First-principles data

crystal	system	method	remark	ΔI_IR gained per cell (equal-height single line) [km/mol]
α-cristobalite SiO2(101) with 4.9 single silanols per nm²	gain peak (mostly the O-H stretch of weakly hydrogen-bonded OH bonded to Si; the lower in wavenumber of 2 such) in the infrared difference spectrum (after less before, reacting groups only, field normal to the surface, 20 cm-1 line width) of the step O-MoOCl3* + NH3 → O-MoOCl2(NH2)* + HCl (earlier: MoOCl4 binds at O-H and loses Cl as HCl), 1.6 nm² cell	r2SCAN+rVV10	not checked against measurements; the product may have lower forms	73
clean Si(001)-2×1	gain peak (mostly the antisymmetric stretch of H bonded to Ge and Si) in the infrared difference spectrum (after less before, reacting groups only, field normal to the surface, 20 cm-1 line width) of the step Ge2H6(g) → Ge2H5* + H* (at the two atoms of one dimer (bare Si and bare Ge)), 2.4 nm² cell	r2SCAN+rVV10	not checked against measurements; the product may have lower forms	140